DFT results

1. amorphous B50Si50 oxynitride with 50% N: r²SCAN (remark: a learned potential made the glass) total dielectric constant (electronic + ionic) 5.26
2. melt-quenched amorphous Y0.45Ta0.24Ti0.22Sc0.09O1.85: r²SCAN (remark: a learned potential made the glass) total dielectric constant (electronic + ionic) 22.9
3. Sn–Ga–O glass (24.6 at.% Sn, 10.5 at.% Ga and 64.9 at.% O): r²SCAN (remark: a learned potential made the glass) total dielectric constant (electronic + ionic) 14.2
4. amorphous Zr52Ti33La15 oxide: r²SCAN (remark: a learned potential made the glass) total dielectric constant (electronic + ionic) 24.8
5. melt-quenched amorphous HfSiAlOxNy (Hf:Si:Al = 58:30:12, O:N = 76:24): r²SCAN (remark: a learned potential made the glass) total dielectric constant (electronic + ionic) 13.8
6. melt-quenched amorphous Ta0.5Al0.2Ba0.18Y0.12O1.91: r²SCAN (remark: a learned potential made the glass) total dielectric constant (electronic + ionic) 15.3
7. melt-quenched amorphous Ga0.66Sn0.25W0.09O1.76: r²SCAN (remark: a learned potential made the glass) total dielectric constant (electronic + ionic) 12.4
8. melt-quenched amorphous Al0.55Ta0.34Si0.11O1.895: r²SCAN (remark: a learned potential made the glass) total dielectric constant (electronic + ionic) 9.93